First-principles data

DFT (LDA) run on alpha-mercury sulfide finished: hole conductivity effective mass (directional harmonic mean) = 1.013 m_e
DFT (PBE) run on ZnMg₃Te₄ (P4̄3m, no. 215), -1% (111) biaxial strain finished: hole conductivity effective mass (directional harmonic mean) = 0.350 m_e, energy relative to the unstrained structure = 1.445 meV atom⁻¹, average in-plane stress (σ_xx + σ_yy)/2 (tensile > 0) = -0.689 GPa
DFT (r2SCAN) run on ScIn₅N₆ (P31m, no. 157) finished: hole conductivity effective mass (directional harmonic mean) = 0.424 m_e, G_VRH = 53.55 GPa, VRH-averaged elastic modulus E = 142.7 GPa, C11 = 220.9 GPa, C12 = 114.4 GPa
DFT (LDA) run on hexagonal lanthanum oxide (P3̄m1, no. 164), +1.6% (0001) biaxial strain finished: hole conductivity effective mass (directional harmonic mean) = 1.771 m_e